amorphous ternary oxide containing gallium and zinc in a mole ratio of 1 to 1, H atom (of a hydroxyl; nearest O at 0.968 and 2.42 Å; its O has Zn at 1.94 Å (which has 4 O), Zn at 2.08 Å (4 O), Zn at 2.20 Å (4 O)) at interstitial H (charge +1; as a hydroxyl; nearest metals Zn at 2.3 Å, Zn at 2.4 Å, Zn at 2.4 Å, Zn at 2.6 Å and Ga at 3.6 Å) by LAK on r2SCAN geometries (remark: such values missed their lab check, which had only other elements; a learned potential made the glass) => C_Q (e²qQ/h) of ²H 0.295 MHz, asymmetry parameter η of the electric field gradient tensor 0.05
Mn_4/CoSi₂(111) (bare, Si-Co-Si-terminated), most stable horizontal arrangement by r2SCAN+rVV10 (remark: the flat form isn't level) => r_min(Mn-Mn) within the cluster 2.54 Å, distance to the nearest surface Si atom 2.37 Å, Bader charge transfer from the cluster to the support (positive when the cluster loses electrons) 1.71 e, Hirshfeld net spin population N↑ − N↓ of the cluster 5.4 μ_B, cluster–support adhesion energy, E_adh (gas-phase cluster fixed in the adsorbed geometry as reference, positive for binding) 13.27 eV
fluorine substituting for oxygen in amorphous gallium zinc oxide with Ga:Zn = 5:1 by DFT-HSE06 (remark: a learned potential made the glass; not checked against measurements; a lower hop is often missed; one hop doesn't show how mobile it is) => spread (standard deviation) across sites of the lowest one-hop diffusion barrier of F, charge +1 0.58 eV
amorphous ZrF4, reaction Zr* + 4 F* + SiI4(g) → Zr vacancy + ZrF3I(g) + SiFI3(g) at a top Zr atom (originally bonded to 6 F), 1.39 nm² cell by r2SCAN+rVV10 (remark: this method missed its lab check on which materials etch; one site of one small amorphous model) => ΔE_overall per atom removed 2.71 eV
single adatom of Zn at a step of type A (square microfacet) on Ag(111) by RPBE => energy change on moving from the terrace to the foot of the step -0.325 eV
cubic AlGa₇As₈ (space group F4̄3m), Ni_{Ga} defect, ordered alloy, substitution at a 4a site surrounded by 4 arsenic atoms on average 2.46 Å away, grown to best favour this substitution, with nickel and gallium chemical potentials of -0.36 and -0.67 eV referenced to the pure elements by r2SCAN with HSE06 band edges (remark: the defect may not keep this charge in a larger cell; not checked against measurements) => ΔEf(q = -3) with the Fermi energy at the VBM 5.12 eV
fcc Ni, Ta_{Ni}–V_{Ni}, ground-state configuration along the migration path by RPBE (remark: this method missed its lab check) => relaxation volume 1.7 Å3
wurtzite GaN (space group P6₃mc), F_{N}–S_{N}, N↑ − N↓ equivalent to 0 μB at q = +3 and 1 μB at q = +2, higher-lying local minimum at q = +3 by HSE06 + one-dimensional multiphonon theory (remark: one charge is never the lowest (negative U); the pair isn't bound at some charges; one vibration describes it poorly; the repulsion is overstated; such values missed their lab check badly, and real capture can be far faster) => σp (direct multiphonon, 300 K, q = +2) 5e-21 cm², σp (direct multiphonon, 150 K, q = +2) 9.4e-23 cm², σp (direct multiphonon, 450 K, q = +2) 3.9e-20 cm², hole capture coefficient Cp at room temperature by direct multiphonon capture, initial charge state +2 5.1e-14 cm³/s, thermal activation energy of σp near 300 K, hole capture by the defect in charge state +2 0.14 eV